Computed values

Formula & Symmetry & Theory & Remark & Energy of mixing from Zn2SeTe and Hg2SeTe in the P3m1 structure [meV/atom] \\
\hline
ordered Zn0.125Hg0.875Se0.5Te0.5 & P3m1, No. 156 & MS1 & doubtful: it includes the strain energy of another functional's geometry & 6.778 \\